Simulation summary

- α-quartz SiO₂, C_Si–Ge_Si complex, charge 0, C1 symmetry, local vibrational mode: the 2nd highest of 5, in a phonon gap: HSE06 at r²SCAN's lattice (remark: its lab check passed, but had no case like this) harmonic frequency 1054 cm-1
- a-Ta₂O₅ (4.7 OH/nm²), MoO2Cl2 adsorbed on a full inhibitor layer of butanethiol (bound by BuSH + OH* → C4H9S* + H2O; 3.1 per nm²), less one molecule per cell,, 1.27 nm² cell, gas at 10 Pa: transition-state theory on r²SCAN+rVV10 (remark: not checked against measurements; one patch of a glass that a learned potential made; the slab has a lower form; with estimated vibrations) base-10 logarithm of the equilibrium fractional coverage of the intact adsorbate at 400 °C, without reactions -6.0
- amorphous InGaZnO4 (cooled at 270 K/ps), O atom (bonded to 2 Ga and 1 Zn; 3.00 Å from the defect) at an O vacancy (charge +2; the missing O was bonded to 1 In, 1 Ga and 1 Zn; nearest metals Zn at 2.1 Å, In at 2.5 Å, Ga at 3.0 Å, Ga at 3.1 Å and Ga at 3.5 Å): HSE06 on r²SCAN geometries (remark: such values missed their lab check; a learned potential made the glass; the sign means little, as η is near 1) nuclear quadrupole coupling constant C_Q of ¹⁷O 4.99 MHz
- fluorinated silicate glass (SiOF) containing 7 at.% F (Si₃₆F₈O₆₈ cell), reaction Si-O + H2O → Si-OH + H-O of one molecule with one Si-O bond, at one 1.62 Å bond picked for a low transition state, with the attacked Si bonded to 1 F and 3 O, and the leaving O to 2 Si at an angle of 135° to the bond: r²SCAN+rVV10 (remark: the glass is a bond-switching model) zero-point vibrational energy correction for the pre-reactive complex with respect to the separated molecule and glass 0.07 eV, ΔE_ZPE at the TS (vs. free gas + empty glass) 0.00 eV, zero-point energy correction to the reaction energy (relative to the free gas and the empty glass) 0.09 eV